DFT results

crystal & symmetry & system & theory & remark & result \\
\hline
BGaIn$_{2}$Sb$_{4}$ & No. 25 & - & DFT (PBEsol) & - & N(E) within ~0.2 eV of E$_{F}$ 0.071 states/eV per atom; G$_{Hill}$ 26.74 GPa; modulus of elasticity (Hill average) 68.65 GPa; ν$_{H}$ 0.283; Vickers hardness (empirical model) 4.038 GPa; longitudinal acoustic velocity (polycrystalline average) 3.896 km/s \\
antiperovskite InNSc$_{3}$ & - & -1% strain applied along the [111] axis & HSE06 hybrid DFT & - & N(E) within ~0.2 eV of E$_{F}$ 0.399 states/eV per atom; total energy per atom referenced to zero strain 1.249 meV atom⁻¹; uniaxial stress (tension positive) -2.301 GPa \\
AlCTaTi & No. 164 & - & r2SCAN meta-GGA & - & N(E) within ~0.2 eV of E$_{F}$ 0.263 states/eV per atom; energy relative to the P63mc phase 32.29 meV atom⁻¹ \\
Ag$_{2}$PdPt$_{5}$ & No. 71 & - & HSE06 hybrid DFT & - & N(E) within ~0.2 eV of E$_{F}$ 0.677 states/eV per atom \\
YbHgSn & P63mc & +1% biaxial strain in the (0001) plane & r²SCAN+SOC & doubtful & N(E) within ~0.2 eV of E$_{F}$ 3.253 states/eV per atom \\
HfS$_{2}$Te$_{2}$Zr & No. 164 & under biaxial strain of +1% in the (0001) plane & r²SCAN-L & - & N(E) within ~0.2 eV of E$_{F}$ 0.291 states/eV per atom \\
Cu$_{2}$Mg$_{2}$Sr & No. 139 & - & r2SCAN meta-GGA & - & N(E) within ~0.2 eV of E$_{F}$ 0.526 states/eV per atom \\
AsMoP$_{2}$Ta$_{2}$ & No. 38 & - & r²SCAN+SOC & - & N(E) within ~0.2 eV of E$_{F}$ 0.445 states/eV per atom \\
PtTi$_{4}$Zn & No. 65 & - & TM & - & N(E) within ~0.2 eV of E$_{F}$ 0.868 states/eV per atom \\
CoNiO$_{2}$ & No. 166 & - & DFT-LDA & - & N(E) within ~0.2 eV of E$_{F}$ 0.596 states/eV per atom; ⟨v$_{F}$⟩ 2.016 10⁵ m/s \\
Zr2PdAu3 & P4mm & - & AM05 & - & N(E) within ~0.2 eV of E$_{F}$ 0.444 states/eV per atom \\
BaGe$_{2}$Zn$_{2}$ & No. 139 & - & LDA (VWN) & - & N(E) within ~0.2 eV of E$_{F}$ 0.206 states/eV per atom \\